According to r2SCAN+rVV10 with HSE06 band edges, F-43m CdSe(100) on I-42m Cu2HgSiTe4(001) has a valence band offset ΔE_v (positive if lower in Cu2HgSiTe4) of -0.50 eV and a conduction band offset ΔE_c (positive if lower in Cu2HgSiTe4) of 0.20 eV.

At the r2SCAN+rVV10 level, I41/a SrAu2O4(112) on P-4m2 InGaSb2(100) [zincblende (110)] shows a work of separation of 2.47 J/m2, a shortest film–substrate distance of 1.85 Å and an interface dipole barrier of 0.87 eV.